With DD-PBE0, we obtain for N on O's site in amorphous In-Ga-Zn oxide (In:Ga:Zn = 1:2:1) (at an O site originally bonded to Ga at 1.84 Å, Zn at 1.88 Å, Ga at 1.88 Å) (remark: a learned potential made the glass; not checked against measurements, and a related check on crystals missed; one site in one model; may include the glass's own relaxation) an E_c − ε(+/-) of 0.97 eV and an ε(+/-) − E_v of 2.97 eV.
Calculations on O-site vacancy in an amorphous InGaZnO4 model cooled at 3 K/ps (number of atoms: 168, sample index: 4) with HSE06 (relaxed in HSE06) (remark: a learned potential made the glass; not checked against measurements; the RPA puts such levels lower in energy) yield an E_CBM − ε(+2/0), each charge state in its own ground-state site of -0.47 eV.
Calculations on interstitial O in amorphous In-Ga oxide (In:Ga = 1:5) (at a site where it rests at charge 0 as a peroxide ion, with O bonded to Ga at 1.88 Å, In at 2.13 Å, and O bonded to Ga at 1.86 Å) with HSE (remark: a learned potential made the glass; not checked against measurements, and a related check on crystals missed; the RPA puts such levels lower in energy; one site in one model; includes a lasting rearrangement of the glass) yield an E_c − ε(0/2-) of 1.31 eV.
With HSE, we obtain for F_O in a-Ga2O3 (O site originally coordinated by three Ga atoms at 1.86, 1.86 and 1.91 Å) (remark: a learned potential made the glass; not checked against measurements; one site in one model; includes a lasting rearrangement of the glass) an E_c − ε(+/-) of 0.38 eV.